Calculated properties

1. gallium nitride, defect pair of the H interstitial and interstitial N, charge +1, spin 1/2, about C1 symmetry, nucleus: H with 1 N at 1.03 Å, part of the defect, 1.92 Å from the atom with the most spin: HSE06 ¹H HFC Axx (principal value of smallest magnitude) 3.11 MHz, intermediate-magnitude principal value of the ¹H hyperfine tensor -18.6 MHz, ¹H principal hyperfine coupling constant (largest in magnitude) -26.7 MHz
2. 4H-silicon carbide, defect pair of Mg substituting for Si and the H interstitial, 4H polytype, charge +1, spin 1, on the quasi-cubic site of Si, about Cs symmetry, nucleus: H with 1 C at 1.09 Å, part of the defect, 4.47 Å from the atom with the most spin: HSE06 ¹H HFC Axx (principal value of smallest magnitude) -1.23 MHz, intermediate-magnitude principal value of the ¹H hyperfine tensor -3.30 MHz, ¹H principal hyperfine coupling constant (largest in magnitude) -3.50 MHz